{"formula": "dissociation of adsorbed AlHI into AlH* and I* on Al-terminated Ni₂Al₃(101̄1)", "xc": "r2SCAN+rVV10//rev-vdW-DF2", "remark": "the same calculation in rev-vdW-DF2 missed its lab check; the saddle has no imaginary mode on a rigid slab", "barrier height from the adsorbed reactant to the transition state [eV]": 0.25}
{"formula": "SiH₂I₂* → SiHI₂* + H* on Si-terminated C54-TiSi₂(111) (8.8 preadsorbed Si/nm²)", "case": "1.36 nm² cell", "xc": "r2SCAN+rVV10//rev-vdW-DF2", "remark": "the same calculation in rev-vdW-DF2 missed its lab check on clean surfaces' barriers", "barrier height from the adsorbed reactant to the transition state [eV]": 0.89, "reverse activation barrier from the separately adsorbed products [eV]": 1.68, "transition-state energy relative to the gas-phase reactant [eV]": 0.35}
{"formula": "reaction (CH3)2NNH2* → N(CH3)2* + NH2* on Ru(0001) precovered with 1.3 cod per nm²", "case": "1.59 nm² cell, cod: 1,5-cyclooctadiene", "xc": "RPBE//rev-vdW-DF2", "barrier height from the adsorbed reactant to the transition state [eV]": 0.28}
{"formula": "splitting of surface-bound HI into hydrogen and iodine adatoms on the (110) face of molybdenum already carrying 3.6 PF₃ per square nanometer", "case": "1.12 nm² cell", "xc": "r2SCAN+rVV10//rev-vdW-DF2", "remark": "the same calculation in rev-vdW-DF2 missed its lab check on clean surfaces' barriers; the saddle is mainly another motion than the bond's breaking", "barrier height from the adsorbed reactant to the transition state [eV]": 0.13, "reverse activation barrier from the separately adsorbed products [eV]": 2.68}
{"formula": "MoO₂Cl₂* → MoO₂Cl* + Cl* step on Si-terminated t-MoSi₂(112) at a N(CH₃)₂ precoverage of 4.0 nm⁻²", "case": "1.24 nm² cell", "xc": "rev-vdW-DF2", "remark": "this method missed its lab check on clean surfaces' barriers; the surface itself rearranges; it may split as it lands; the saddle has no imaginary mode on a rigid slab", "barrier height from the adsorbed reactant to the transition state [eV]": 0.19}
{"formula": "SiH₃SiH₂* → SiH₃* + SiH₂* on the Si-terminated HfSi(210) surface (b < c < a)", "xc": "r2SCAN+rVV10//rev-vdW-DF2", "remark": "the same calculation in rev-vdW-DF2 missed its lab check; an adsorbate has partly split", "barrier height from the adsorbed reactant to the transition state [eV]": 0.88}
{"formula": "reaction Ni(CH2CHCH2)(Cp)* → Ni(Cp)* + CH2CHCH2* on Ni/Si-terminated NiSi(111) precovered with 1.9 (Cp) per nm²", "case": "1.54 nm² cell", "xc": "rev-vdW-DF2", "remark": "this method missed its lab check on clean surfaces' barriers; DFT didn't follow the whole path", "barrier height from the adsorbed reactant to the transition state [eV]": 0.30, "transition-state energy relative to the gas-phase reactant [eV]": -1.68}
{"formula": "the reaction Hf(CpH)(NH2)* → Hf(CpH)* + NH2* on Hf/N-terminated HfN(100)", "xc": "rev-vdW-DF2", "remark": "this method missed its lab check", "barrier height from the adsorbed reactant to the transition state [eV]": 1.21}